Simulation summary

Task: estimate the r²SCAN result for LaCuSnS3 (Pnma).
Answer: average electron effective mass 0.49 m₀